Computed values

Task: estimate the r2SCAN meta-GGA result for triclinic B2O5Sr2 in P-1, triclinic.
Answer: bulk modulus 72 GPa

Task: estimate the r2SCAN+rVV10 result for ThSb3N in P4/nmm.
Answer: bulk modulus 80 GPa

Task: estimate the r2SCAN+U result for trigonal Ac3Al2FeO9 in P-3m1, trigonal.
Answer: bulk modulus 196 GPa

Q: What does r2SCAN+rVV10 give for tetragonal AsCaNi in I4_1md, tetragonal?
A: The bulk modulus is 89 GPa.